When the Sb_Si–H_i complex in diamond cubic elemental silicon (Fd-3m) (charge 0, atom: Sb with 4 Si at 2.56 to 2.88 Å, part of the defect) is calculated with PBEsol ΔSCF on r2SCAN geometries (remark: such values missed their lab check, which had only other elements; one k-point can split like atoms by about 0.3 eV), the Sb 3d XPS chemical shift vs. Sb on the Si site (q = +1) is -0.81 eV.
We ran PBEsol ΔSCF on r2SCAN+rVV10 geometries on a surface Ti atom (bonded to 5 N, and to Co of the adsorbate; 0.1 Å below the adsorbate-free surface's top heavy atom) beside intact adsorbed CoCp(CO)2 on bare TiN(100) surface (coverage 0.86 per nm²) (remark: its lab check passed, but had no case like this; partly dissociated, with a bond stretched by over 18%) and found that its Ti 2p3/2 relative binding energy (substrate line set to zero) is 0.13 eV.